Within PBE0-D3(BJ), gaseous Te(iBu)Cl is found to have a Te-C distance (centre to ligand) of 2.139 Å, a Te-Cl distance (centre to ligand) of 2.341 Å, an intrinsic atomic orbital charge on the central Te of 0.43 e and a Bader charge on the central Te of 0.63 e.
Within ωB97X-D3(BJ), gaseous Te(vinyl)Cl⁻ (doublet, anion of: chloro(vinyl)tellurium) is found to have a Te-C distance (center to ligand) of 2.084 Å, a Te-Cl distance of 2.884 Å and a C-Te-Cl angle of 83 degrees.
gaseous Te(vinyl)Cl was studied in PBE0-D3(BJ), where its Te-C distance (centre to ligand) equals 2.083 Å, its Te-Cl distance (centre to ligand) equals 2.327 Å, its intrinsic atomic orbital charge on the central Te equals 0.51 e and its Bader charge on the central Te equals 0.74 e.